First-principles data

r²SCAN gives a (121) slab of orthorhombic Li3AuS2 in Ibam (outermost layer half a layer of Au, subsurface Li) a vertical relaxation of surface gold (negative towards the centre of the slab) of -1.27 angstrom. r²SCAN gives a (100) slab of tetragonal Eu3Ag2 in P4/mbm (outermost layer half a layer of Eu, subsurface Ag) a work function of 2.7 eV.